Simulation summary

Ac3 Br1 N3 in R-3 / r²SCAN+rVV10 / mean Bader basin volume (Ac): 27.3 Å³ / mean Bader basin volume (N): 19.7 Å³ / mean Bader basin volume (Br): 39.3 Å³
C6H16I2N2Pd in C2/c / r²SCAN+rVV10 / electron density of states mass: 2.1 m_e / effective density of conduction states at 300 K: 7.8e+19 per cm³ / distance to the next conduction band: 0.33 eV / hole mass: 4.1 m_e / hole density of states mass: 4.5 m_e / effective density of valence states at 300 K: 2.4e+20 per cm³
Cl8 Cs1 H2 Sb1 in P-1 / r²SCAN+rVV10 / mean Bader charge (Cs): 0.89 e / mean Bader charge (Sb): 2.36 e / mean Bader charge (H): 0.36 e / mean Bader charge (Cl): -0.50 e
N4 Pu1 Sr2 Zr1 in P2/m / r2SCAN meta-GGA / nearest neighbours (Zr–N): 2.28 Å / nearest neighbours (Pu–N): 2.36 Å / nearest neighbours (Sr–N): 2.64 Å
Mo1 Ta2 W4 in R-3m / r2SCAN meta-GGA / elastic constant (C11): 443 GPa / elastic constant (C12): 190 GPa / elastic constant (C13): 214 GPa / elastic constant (C33): 393 GPa / elastic constant (C44): 142 GPa / elastic constant (C14): -16.2 GPa
LaGaSnGe in Pmmm / r2SCAN meta-GGA / volume: 24 Å³ per atom
Cl8 Rb2 Th1 in C2/m / r²SCAN+rVV10 / electron density of states mass: 17 m_e / effective density of conduction states at 300 K: 1.7e+21 per cm³ / distance to the next conduction band: 1.55 eV / hole mass: 4.1 m_e / hole density of states mass: 3.7 m_e / effective density of valence states at 300 K: 1.8e+20 per cm³
Ho2RuB6 in Pbam / r2SCAN meta-GGA / interband ε2 (3 eV): 16 / interband ε2 (5 eV): 8.9